Simulation summary

SnAuV6 (space group Pm-3); r²SCAN + spin-orbit coupling; magnetic anisotropy constant: -0.58 MJ/m³; magnetic anisotropy energy: -0.073 meV per magnetic atom
Ga7Co5La (space group Imm2); r²SCAN + spin-orbit coupling; magnetic anisotropy constant: 0.25 MJ/m³; magnetic anisotropy energy: 0.059 meV per magnetic atom; magnetic anisotropy field: 1.3 T; magnetic hardness parameter: 1.20; bound on the energy product: 43 kJ/m³
AuPdFe2 (space group P4/mmm); r²SCAN + spin-orbit coupling; magnetic anisotropy constant: 2.12 MJ/m³; magnetic anisotropy energy: 0.38 meV per magnetic atom; magnetic anisotropy field: 3.9 T; magnetic hardness parameter: 1.20; bound on the energy product: 367 kJ/m³
LaCo2PN (space group Cmcm); r²SCAN + spin-orbit coupling; magnetic anisotropy constant: 0.25 MJ/m³; magnetic anisotropy energy: 0.053 meV per magnetic atom
Co2ThAs2 (space group P4/nmm); r²SCAN + spin-orbit coupling; magnetic anisotropy constant: -0.31 MJ/m³; magnetic anisotropy energy: -0.16 meV per magnetic atom
MnKCl3 (space group Pnma); r²SCAN + spin-orbit coupling; magnetic anisotropy constant: 0.0029 MJ/m³; magnetic anisotropy energy: 0.0023 meV per magnetic atom
Y2Ni5Pt5 (space group Pmmm); r²SCAN + spin-orbit coupling; magnetic anisotropy constant: 0.034 MJ/m³; magnetic anisotropy energy: 0.0081 meV per magnetic atom
Ir2NiCr (space group I4/mmm); r²SCAN + spin-orbit coupling; magnetic anisotropy constant: -2.69 MJ/m³; magnetic anisotropy energy: -0.44 meV per magnetic atom
RhCo2V (space group P4/mmm); r²SCAN + spin-orbit coupling; magnetic anisotropy constant: 0.27 MJ/m³; magnetic anisotropy energy: 0.027 meV per magnetic atom; magnetic anisotropy field: 1.5 T; magnetic hardness parameter: 1.32; bound on the energy product: 39 kJ/m³
Cu5Ni4Co (space group C2/m); r²SCAN + spin-orbit coupling; magnetic anisotropy constant: 0.21 MJ/m³; magnetic anisotropy energy: 0.14 meV per magnetic atom; magnetic anisotropy field: 1.3 T; magnetic hardness parameter: 1.27; bound on the energy product: 32 kJ/m³
Pt2NiLa (space group R-3m); r²SCAN + spin-orbit coupling; magnetic anisotropy constant: -0.051 MJ/m³; magnetic anisotropy energy: -0.034 meV per magnetic atom
GaIr2Mn4Si (space group P-4m2); r²SCAN + spin-orbit coupling; magnetic anisotropy constant: 3.06 MJ/m³; magnetic anisotropy energy: 0.51 meV per magnetic atom